First-principles data

formula & symmetry & system & method & result \\
\hline
LuMgHf2N4 & Imma & (110) surface & DFT-PBEsol & work function 2.19 eV \\
Ni3Ge & P63/mmc & (10-10) surface, no spin & DFT-r2SCAN & surface energy 1.75 J/m2 \\
BaCaZnTe$_{3}$ & Pnma & - & evGW0 from r²SCAN & least direct gap by evGW0 2.93 eV \\
CuSbI & R-3m & - & r²SCAN+rVV10 & net magnetic moment 0.00 μB/atom \\